| Compound | Space group | System | Method | Remark | Result |
|---|---|---|---|---|---|
| chalcopyrite CuGaSe2 | I-42d | antisite Cu on the Ga sublattice | r²SCAN with HSE06 band edges | further charges may be stable | number of unpaired electrons in the -1 charge state 1; number of unpaired electrons in the -2 charge state 0.00 |
| Hf3O3N2 | Cmcm | S on N's site | r²SCAN with HSE06 band edges | - | number of unpaired electrons in the +1 charge state 0.00; number of unpaired electrons in the -1 charge state 0.00; number of unpaired electrons in the -2 charge state 1 |
| Na2LuMoO4(PO4) | Ibca | Nb on Mo's site | r²SCAN with HSE06 band edges | further charges may be stable | number of unpaired electrons in the +2 charge state 1; number of unpaired electrons in the 0 charge state 1; number of unpaired electrons in the -1 charge state 0.00 |
| Na2CuH3 | Cmce | Na on Cu's site | r²SCAN with HSE06 band edges | - | number of unpaired electrons in the +2 charge state 0.00; number of unpaired electrons in the 0 charge state 0.00; number of unpaired electrons in the -1 charge state 1 |